Computed values

| formula | symmetry | method | remark | result |
|---|---|---|---|---|
| Al2Ni4ZrSc | #187 | PET-OMat-S (machine-learned potential) | - | stiffness matrix element C44 51.54 GPa; Poisson's ratio (Hill) 0.313 |
| In2Zn3Se6 | #146 | DFT (PBEsol) | - | stiffness matrix element C44 17.11 GPa; Poisson's ratio (Hill) 0.286; polycrystalline longitudinal sound velocity 3.624 km/s; speed of sound (shear waves, polycrystal) 1.984 km/s; Debye temperature derived from elastic moduli 225.5 K |
| PtFe8 | #139 | MEAM (force field) | - | stiffness matrix element C44 128.8 GPa; Poisson's ratio (Hill) 0.326; polycrystalline longitudinal sound velocity 5.294 km/s; speed of sound (shear waves, polycrystal) 2.690 km/s; Debye temperature derived from elastic moduli 390.9 K |
| Fe2Rh3Cu | P-3m1 | MACE-MPA-0 (machine-learned potential) | - | stiffness matrix element C44 54.64 GPa; Poisson's ratio (Hill) 0.352; polycrystalline longitudinal sound velocity 5.274 km/s; speed of sound (shear waves, polycrystal) 2.519 km/s; Debye temperature derived from elastic moduli 354.4 K |
| VWTaC3 | P3m1 | PET-OMAD-S (machine-learned potential) | - | stiffness matrix element C44 200.2 GPa; Poisson's ratio (Hill) 0.291; polycrystalline longitudinal sound velocity 6.465 km/s; speed of sound (shear waves, polycrystal) 3.509 km/s; Debye temperature derived from elastic moduli 540.9 K |
| BiCuSr | #129 | PET-OMat-S (machine-learned potential) | - | stiffness matrix element C44 19.92 GPa; Poisson's ratio (Hill) 0.267 |
| Sn2Nb | #140 | PET-OMat-S (machine-learned potential) | - | stiffness matrix element C44 40.61 GPa; Poisson's ratio (Hill) 0.244; polycrystalline longitudinal sound velocity 4.461 km/s; speed of sound (shear waves, polycrystal) 2.596 km/s; Debye temperature derived from elastic moduli 302.2 K |
| AlW4NbN6 | #156 | PET-OMat-S (machine-learned potential) | - | stiffness matrix element C44 50.94 GPa; Poisson's ratio (Hill) 0.380 |
| Cu9Co4Ru | #187 | MACE-MPA-0 (machine-learned potential) | - | stiffness matrix element C44 46.95 GPa; Poisson's ratio (Hill) 0.341 |
| Al2Pt3Nb | #123 | MACE-MPA-0 (machine-learned potential) | - | stiffness matrix element C44 97.76 GPa; Poisson's ratio (Hill) 0.343; polycrystalline longitudinal sound velocity 4.742 km/s; speed of sound (shear waves, polycrystal) 2.320 km/s; Debye temperature derived from elastic moduli 314.5 K |
| Ir5VNb4 | #123 | PET-MAD-S 1.6 (machine-learned potential) | - | stiffness matrix element C44 99.99 GPa; Poisson's ratio (Hill) 0.336; polycrystalline longitudinal sound velocity 4.905 km/s; speed of sound (shear waves, polycrystal) 2.439 km/s; Debye temperature derived from elastic moduli 326.8 K |
| BaNi2Ge | P63/mmc | PET-OMat-S (machine-learned potential) | - | stiffness matrix element C44 13.83 GPa; Poisson's ratio (Hill) 0.315; polycrystalline longitudinal sound velocity 3.924 km/s; speed of sound (shear waves, polycrystal) 2.041 km/s; Debye temperature derived from elastic moduli 246.9 K |
| AuPdLaCa | #216 | DFT (PBEsol) | - | stiffness matrix element C44 23.79 GPa; Poisson's ratio (Hill) 0.350; polycrystalline longitudinal sound velocity 3.468 km/s; speed of sound (shear waves, polycrystal) 1.667 km/s; Debye temperature derived from elastic moduli 195.1 K |
| Au2Cu2Sn | P4/mbm | PET-OMat-S (machine-learned potential) | - | stiffness matrix element C44 45.87 GPa; Poisson's ratio (Hill) 0.388; polycrystalline longitudinal sound velocity 3.376 km/s; speed of sound (shear waves, polycrystal) 1.446 km/s; Debye temperature derived from elastic moduli 189.4 K |
| HfTiCu | P4/nmm | PET-MAD-S 1.6 (machine-learned potential) | - | stiffness matrix element C44 84.40 GPa; Poisson's ratio (Hill) 0.284; polycrystalline longitudinal sound velocity 4.453 km/s; speed of sound (shear waves, polycrystal) 2.446 km/s; Debye temperature derived from elastic moduli 317.1 K |
| Al2Nb3 | #127 | PET-MAD-S 1.6 (machine-learned potential) | - | stiffness matrix element C44 120.9 GPa; Poisson's ratio (Hill) 0.240; polycrystalline longitudinal sound velocity 6.448 km/s; speed of sound (shear waves, polycrystal) 3.773 km/s; Debye temperature derived from elastic moduli 483.5 K |
| Pd8Fe | #139 | MEAM (force field) | - | stiffness matrix element C44 68.90 GPa; Poisson's ratio (Hill) 0.381; polycrystalline longitudinal sound velocity 4.649 km/s; speed of sound (shear waves, polycrystal) 2.040 km/s; Debye temperature derived from elastic moduli 281.1 K |
| AlCu2Y3 | #123 | SevenNet-0 (machine-learned potential) | - | stiffness matrix element C44 25.03 GPa; Poisson's ratio (Hill) 0.354; polycrystalline longitudinal sound velocity 4.381 km/s; speed of sound (shear waves, polycrystal) 2.085 km/s; Debye temperature derived from elastic moduli 249.0 K |
| Sn2Ag3AuNi6 | #156 | DFT (r2SCAN) | - | stiffness matrix element C44 34.05 GPa; Poisson's ratio (Hill) 0.340; polycrystalline longitudinal sound velocity 4.375 km/s; speed of sound (shear waves, polycrystal) 2.155 km/s; Debye temperature derived from elastic moduli 286.8 K |
| NaLiBe2P2 | P-3m1 | MACE-MPA-0+D3(BJ) (machine-learned potential) | - | stiffness matrix element C44 33.83 GPa; Poisson's ratio (Hill) 0.229; polycrystalline longitudinal sound velocity 8.295 km/s; speed of sound (shear waves, polycrystal) 4.917 km/s; Debye temperature derived from elastic moduli 662.7 K |
| Fe4Mo | #2 | CHGNet 0.3.0 (machine-learned potential) | - | stiffness matrix element C44 75.51 GPa; Poisson's ratio (Hill) 0.394; polycrystalline longitudinal sound velocity 4.894 km/s; speed of sound (shear waves, polycrystal) 2.050 km/s; Debye temperature derived from elastic moduli 300.4 K |
| PuLa2B6C3 | #166 | PET-OMat-S (machine-learned potential) | not the ground state | stiffness matrix element C44 69.54 GPa; max. Γ phonon freq. (computed cell) 1396 cm-1; mixing energy relative to PuB2C and LaB2C in the R-3m structure 52.02 meV/atom; Poisson's ratio (Hill) 0.227; polycrystalline longitudinal sound velocity 6.317 km/s; speed of sound (shear waves, polycrystal) 3.752 km/s |
| Bi2Ag3Rb2Cs | #166 | hybrid DFT (HSE06) | - | stiffness matrix element C44 9.96 GPa; Poisson's ratio (Hill) 0.282; polycrystalline longitudinal sound velocity 2.125 km/s; speed of sound (shear waves, polycrystal) 1.170 km/s; Debye temperature derived from elastic moduli 116.2 K |
| Ge2Si5C | I-4 | PET-MAD-S 1.6 (machine-learned potential) | - | stiffness matrix element C44 86.76 GPa; Poisson's ratio (Hill) 0.224; HV (empirical estimate) 10.44 GPa; polycrystalline longitudinal sound velocity 7.442 km/s; speed of sound (shear waves, polycrystal) 4.436 km/s; Debye temperature derived from elastic moduli 562.2 K |
| In4AlPAs4 | I-4m2 | PET-MAD-S 1.6 (machine-learned potential) | - | stiffness matrix element C44 38.90 GPa; Poisson's ratio (Hill) 0.295; HV (empirical estimate) 4.334 GPa; polycrystalline longitudinal sound velocity 4.405 km/s; speed of sound (shear waves, polycrystal) 2.376 km/s; Debye temperature derived from elastic moduli 264.3 K |
| TaCu2LiSe4 | #111 | DFT (PBEsol) | - | stiffness matrix element C44 5.03 GPa; Poisson's ratio (Hill) 0.268 |
| Al2W3Ti3 | #155 | SevenNet-l3i5 (machine-learned potential) | - | stiffness matrix element C44 73.71 GPa; Poisson's ratio (Hill) 0.324; polycrystalline longitudinal sound velocity 5.071 km/s; speed of sound (shear waves, polycrystal) 2.591 km/s; Debye temperature derived from elastic moduli 347.3 K |
| GaPt12Mn3 | #123 | MACE-MPA-0 (machine-learned potential) | - | stiffness matrix element C44 102.0 GPa; Poisson's ratio (Hill) 0.341 |
| GaIn2AsSb2 | #119 | MACE-MPA-0 (machine-learned potential) | - | stiffness matrix element C44 30.08 GPa; Poisson's ratio (Hill) 0.302; HV (empirical estimate) 3.164 GPa; polycrystalline longitudinal sound velocity 3.714 km/s; speed of sound (shear waves, polycrystal) 1.976 km/s; Debye temperature derived from elastic moduli 207.4 K |
| GaCd2LiSe4 | #121 | MACE-MPA-0 (machine-learned potential) | - | stiffness matrix element C44 22.66 GPa; max. Γ phonon freq. (computed cell) 298.0 cm-1; Poisson's ratio (Hill) 0.314; polycrystalline longitudinal sound velocity 3.451 km/s; speed of sound (shear waves, polycrystal) 1.795 km/s; Debye temperature derived from elastic moduli 199.1 K |
| Sn2SrTe3 | #164 | PET-OMat-S (machine-learned potential) | - | stiffness matrix element C44 34.56 GPa; Poisson's ratio (Hill) 0.249; polycrystalline longitudinal sound velocity 3.418 km/s; speed of sound (shear waves, polycrystal) 1.975 km/s; Debye temperature derived from elastic moduli 199.8 K |
| Mo5Ir4Ni | P4/mmm | SevenNet-0 (machine-learned potential) | - | stiffness matrix element C44 90.36 GPa; Poisson's ratio (Hill) 0.416; polycrystalline longitudinal sound velocity 4.943 km/s; speed of sound (shear waves, polycrystal) 1.877 km/s; Debye temperature derived from elastic moduli 258.0 K |